{"formula": "Sc5MoN6", "sg": "C2/m", "xc": "r2SCAN meta-GGA", "formation enthalpy [eV per atom]": -1.90}